Computed values

clean GaN(0001)-(2×2) with Ga adatoms, neutral Ca atom on Ga's site, 1.05 nm² cell by RPBE//r²SCAN+rVV10 (remark: r2SCAN+rVV10 missed its lab check; includes a rearrangement of the surface; the dopant has lost some of that site's bonds; the polar slab has an unscreened field) => segregation energy from the fifth atomic layer to an adatom's place (negative if favourable) -0.40 eV
clean AlN(0001)-2×2 with Al adatoms, neutral B atom on Al's site, 1.00 nm² cell by r²SCAN+rVV10 (remark: this method missed its lab check) => segregation energy from the fifth atomic layer to an adatom's place (negative if favourable) -1.73 eV, segregation energy from the fifth atomic layer to the top atomic layer (a site that bears an adatom) (negative if favourable) -0.56 eV, segregation energy from the fifth atomic layer to the top atomic layer (a threefold site) (negative if favourable) -0.84 eV, segregation energy from the fifth atomic layer to the third atomic layer (negative if favourable) -0.13 eV
clean GaAs(111)B-2×2, neutral P atom on As's site, 1.66 nm² cell by RPBE//r²SCAN+rVV10 (remark: r2SCAN+rVV10 missed its lab check) => segregation energy from the fifth atomic layer to an adatom's place (negative if favourable) 0.35 eV, segregation energy from the fifth atomic layer to the top atomic layer (a site that bears an adatom) (negative if favourable) 0.05 eV, segregation energy from the fifth atomic layer to the top atomic layer (a threefold site) (negative if favourable) 0.18 eV, segregation energy from the fifth atomic layer to the third atomic layer (negative if favourable) -0.07 eV
clean AlN(0001)-(2×2) surface with Al adatoms, neutral Ga atom on Al's site, 1.00 nm² cell by RPBE//r²SCAN+rVV10 (remark: r2SCAN+rVV10 missed its lab check) => segregation energy from the fifth atomic layer to an adatom's place (negative if favourable) -2.45 eV, segregation energy from the fifth atomic layer to the top atomic layer (a site that bears an adatom) (negative if favourable) -0.83 eV, segregation energy from the fifth atomic layer to the top atomic layer (a threefold site) (negative if favourable) -0.4 eV, segregation energy from the fifth atomic layer to the third atomic layer (negative if favourable) -0.03 eV
clean GaAs(111)B-(2×2) surface, neutral Sb atom on As's site, 1.66 nm² cell by RPBE//r²SCAN+rVV10 (remark: r2SCAN+rVV10 missed its lab check) => segregation energy from the fifth atomic layer to an adatom's place (negative if favourable) -0.67 eV, segregation energy from the fifth atomic layer to the top atomic layer (a site that bears an adatom) (negative if favourable) -0.14 eV, segregation energy from the fifth atomic layer to the top atomic layer (a threefold site) (negative if favourable) -0.22 eV, segregation energy from the fifth atomic layer to the third atomic layer (negative if favourable) -0.03 eV
clean GaN(0001)-2×2 with Ga adatoms, neutral Si atom on Ga's site, 1.05 nm² cell by r²SCAN+rVV10 (remark: this method missed its lab check; the polar slab has an unscreened field) => segregation energy from the fifth atomic layer to an adatom's place (negative if favourable) 0.64 eV, segregation energy from the fifth atomic layer to the top atomic layer (a site that bears an adatom) (negative if favourable) -0.03 eV, segregation energy from the fifth atomic layer to the top atomic layer (a threefold site) (negative if favourable) 0.14 eV, segregation energy from the fifth atomic layer to the third atomic layer (negative if favourable) -0.57 eV